Calculated properties

amorphous Si3N4 with 4.3 NH2 and 4.3 NH per 100 Å² of surface, tricarbonyl(trimethylenemethane)ruthenium adsorbed on a full inhibitor layer of benzotriazole (bound by benzotriazole + NH2* → C6H4N3* + NH3; 3.4 per nm²), 1.16 nm² periodic slab model
functional: transition-state theory on HSE06-D3(BJ)//r2SCAN+rVV10
remark: not checked against measurements; one patch of a glass that a learned potential made; the slab has a lower form; with estimated vibrations
Arrhenius desorption activation energy of the intact molecule at 250 °C: 0.52 eV
log10 of the first-order rate constant for molecular desorption in s⁻¹ at 150 °C: 11.4
log10 of the first-order rate constant for molecular desorption in s⁻¹ at 250 °C: 12.6

methylated amorphous SiO2 with 2.8 Si-CH3/nm² and 1.4 OH/nm² (model of SiOCH), benzoic acid adsorbed, 1.45 nm² periodic slab model
functional: transition-state theory on optB88-vdW//r2SCAN+rVV10
remark: not checked against measurements; one patch of a glass that a learned potential made; the slab may have a lower form
Arrhenius desorption activation energy of the intact molecule at 250 °C: 0.95 eV
log10 of the first-order rate constant for molecular desorption in s⁻¹ at 150 °C: 6.7
log10 of the first-order rate constant for molecular desorption in s⁻¹ at 250 °C: 8.9
log10 of the first-order rate constant for molecular desorption in s⁻¹ at 350 °C: 10.3
log10 of the first-order rate constant for molecular desorption in s⁻¹ at 450 °C: 11.4

bare tungsten(110), HfCl4 adsorbed on a full inhibitor layer of 1,3-dimethylimidazol-2-ylidene (bound by IMe → C5H7N2* + ½ H2; 3.4 per nm²), 1.48 nm² periodic slab model
functional: transition-state theory on r2SCAN+rVV10
remark: not checked against measurements; with estimated vibrations
Arrhenius desorption activation energy of the intact molecule at 250 °C: 0.72 eV
log10 of the pre-exponential for desorption of the adsorbed molecule without reaction, in s⁻¹, at 250 °C: 17.8
log10 of the first-order rate constant for molecular desorption in s⁻¹ at 150 °C: 9.1
log10 of the first-order rate constant for molecular desorption in s⁻¹ at 250 °C: 10.8
log10 of the first-order rate constant for molecular desorption in s⁻¹ at 350 °C: 11.9

a-HfO2 slab with 6.7 surface OH per nm², bis(cyclopentadienyl)dimethylhafnium adsorbed on a full inhibitor layer of acetic acid (bound by AcOH + OH* → C2H3O2* + H2O; 6.7 per nm²), less one molecule per cell,, 1.19 nm² periodic slab model
functional: transition-state theory on r2SCAN+rVV10
remark: not checked against measurements; one patch of a glass that a learned potential made; with estimated vibrations
Arrhenius desorption activation energy of the intact molecule at 250 °C: 0.62 eV
log10 of the pre-exponential for desorption of the adsorbed molecule without reaction, in s⁻¹, at 250 °C: 17.8
log10 of the first-order rate constant for molecular desorption in s⁻¹ at 150 °C: 10.4
log10 of the first-order rate constant for molecular desorption in s⁻¹ at 250 °C: 11.8
log10 of the first-order rate constant for molecular desorption in s⁻¹ at 350 °C: 12.7

bare ruthenium(0001), (cyclopentadienyl)tris(dimethylamido)hafnium adsorbed on a full inhibitor layer of N,N-dimethylaniline (bound by PhNMe2 → C8H10N* + ½ H2; 1.9 per nm²), less one molecule per cell,, 1.57 nm² periodic slab model
functional: transition-state theory on rev-vdW-DF2//r2SCAN+rVV10
remark: not checked against measurements; with estimated vibrations
Arrhenius desorption activation energy of the intact molecule at 250 °C: 1.01 eV
log10 of the first-order rate constant for molecular desorption in s⁻¹ at 150 °C: 7.0
log10 of the first-order rate constant for molecular desorption in s⁻¹ at 250 °C: 9.4
log10 of the first-order rate constant for molecular desorption in s⁻¹ at 350 °C: 10.9